Calculations on Pt (platinum) with DFT-PBE yield an elastic constant C44 of 70.63 GPa, an isotropic Poisson ratio (VRH) of 0.390, a longitudinal acoustic velocity (polycrystalline average) of 4.011 km/s, a speed of sound (shear waves, polycrystal) of 1.703 km/s and a Debye temperature from elastic constants of 229.2 K. Measurements on it find a C44 of 76.5 GPa (single crystal, 300 K), a Poisson's ratio of 0.38 (293 K), a longitudinal speed of sound of 3.96 km/s (polycrystal, 293 K), a transverse speed of sound of 1730 m/s (293 K) and a Debye temperature of 230 K (fcc).
Calculations on CsCl-type GaRu with DFT-PBEsol yield an elastic constant C44 of 124.5 GPa, a ħω_p (directional average) of 7.533 eV, a (ρλ)_avg over directions of 5.704 10⁻¹⁶ Ω m², an isotropic Poisson ratio (VRH) of 0.302, a longitudinal acoustic velocity (polycrystalline average) of 5.861 km/s and a speed of sound (shear waves, polycrystal) of 3.119 km/s.
With DFT-PBEsol, we obtain for ZnNaAs (P4/nmm) an elastic constant C44 of 20.69 GPa, a largest normal-mode wavenumber at the simulation cell's Brillouin-zone center of 230.1 cm^-1, an isotropic Poisson ratio (VRH) of 0.270, a longitudinal acoustic velocity (polycrystalline average) of 4.030 km/s, a speed of sound (shear waves, polycrystal) of 2.263 km/s and a Debye temperature from elastic constants of 276.4 K.
With EAM (force field), we obtain for MoW3 (P4/mmm) an elastic constant C44 of 146.6 GPa, an isotropic Poisson ratio (VRH) of 0.284, a longitudinal acoustic velocity (polycrystalline average) of 5.394 km/s, a speed of sound (shear waves, polycrystal) of 2.964 km/s and a Debye temperature from elastic constants of 391.3 K.
With PET-OMAD-S (machine-learned potential), we obtain for matlockite-type SrFBr (P4/nmm) an elastic constant C44 of 26.28 GPa, an isotropic Poisson ratio (VRH) of 0.275, a longitudinal acoustic velocity (polycrystalline average) of 3.876 km/s, a speed of sound (shear waves, polycrystal) of 2.158 km/s and a Debye temperature from elastic constants of 258.4 K.
With PET-OMat-S (machine-learned potential), we obtain for MoNbZrC2 (R3m) an elastic constant C44 of 81.50 GPa, an isotropic Poisson ratio (VRH) of 0.283, a longitudinal acoustic velocity (polycrystalline average) of 6.767 km/s, a speed of sound (shear waves, polycrystal) of 3.725 km/s and a Debye temperature from elastic constants of 521.2 K.
With DFT-PBEsol, we obtain for BaCuAs (P-6m2) an elastic constant C44 of 31.63 GPa, an isotropic Poisson ratio (VRH) of 0.241, a longitudinal acoustic velocity (polycrystalline average) of 4.140 km/s, a speed of sound (shear waves, polycrystal) of 2.419 km/s and a Debye temperature from elastic constants of 276.4 K.
With GFN1-xTB (tight binding), we obtain for Al2InPAs2 (I-4m2) an elastic constant C44 of 14.25 GPa, an isotropic Poisson ratio (VRH) of 0.378, a Vickers hardness predicted by an empirical model of 2.607 GPa, a longitudinal acoustic velocity (polycrystalline average) of 4.594 km/s, a speed of sound (shear waves, polycrystal) of 2.037 km/s and a Debye temperature from elastic constants of 239.8 K.
Calculations on ScCo2Si2 (I4/mmm) with PET-OMAD-S (machine-learned potential) yield an elastic constant C44 of 98.53 GPa, an isotropic Poisson ratio (VRH) of 0.256, a longitudinal acoustic velocity (polycrystalline average) of 7.242 km/s, a speed of sound (shear waves, polycrystal) of 4.147 km/s and a Debye temperature from elastic constants of 579.9 K.
With PET-OMAD-S (machine-learned potential), we obtain for CaRu2P2 (I4/mmm) an elastic constant C44 of 72.60 GPa, an isotropic Poisson ratio (VRH) of 0.212, a longitudinal acoustic velocity (polycrystalline average) of 5.842 km/s, a speed of sound (shear waves, polycrystal) of 3.531 km/s and a Debye temperature from elastic constants of 464.9 K.
Calculations on Al2CoRu (P4/mmm) with PET-OMAD-S (machine-learned potential) yield an elastic constant C44 of 128.8 GPa, an isotropic Poisson ratio (VRH) of 0.256, a longitudinal acoustic velocity (polycrystalline average) of 6.838 km/s, a speed of sound (shear waves, polycrystal) of 3.914 km/s and a Debye temperature from elastic constants of 561.4 K.
With PET-OMAD-S (machine-learned potential), we obtain for IrZrSi3 (I4mm) an elastic constant C44 of 38.24 GPa, an isotropic Poisson ratio (VRH) of 0.379, a longitudinal acoustic velocity (polycrystalline average) of 5.277 km/s, a speed of sound (shear waves, polycrystal) of 2.333 km/s and a Debye temperature from elastic constants of 312.4 K.
With DFT-PBE, we obtain for NiH (Fm-3m) an elastic constant C44 of 77.34 GPa, an isotropic Poisson ratio (VRH) of 0.348, a longitudinal acoustic velocity (polycrystalline average) of 6.132 km/s, a speed of sound (shear waves, polycrystal) of 2.957 km/s and a Debye temperature from elastic constants of 531.9 K. As measured, it has a Debye temperature of 366 K.
Calculations on Ru2IrNi (P3m1) with MACE-MPA-0 (machine-learned potential) yield an elastic constant C44 of 121.0 GPa, an isotropic Poisson ratio (VRH) of 0.281, a longitudinal acoustic velocity (polycrystalline average) of 5.881 km/s, a speed of sound (shear waves, polycrystal) of 3.244 km/s and a Debye temperature from elastic constants of 453.4 K.
Calculations on AlLi2Ti (Fm-3m) with DFT-PBEsol yield an elastic constant C44 of 76.32 GPa, a ħω_p (directional average) of 3.474 eV, a (ρλ)_avg over directions of 14.44 10⁻¹⁶ Ω m², an isotropic Poisson ratio (VRH) of 0.186, a longitudinal acoustic velocity (polycrystalline average) of 7.068 km/s and a speed of sound (shear waves, polycrystal) of 4.392 km/s.
With PET-OMAD-S (machine-learned potential), we obtain for CuAu-ordered Ga2AsP (P-4m2) an elastic constant C44 of 53.42 GPa, an isotropic Poisson ratio (VRH) of 0.261, a Vickers hardness predicted by an empirical model of 6.146 GPa, a longitudinal acoustic velocity (polycrystalline average) of 5.139 km/s, a speed of sound (shear waves, polycrystal) of 2.922 km/s and a Debye temperature from elastic constants of 348.5 K.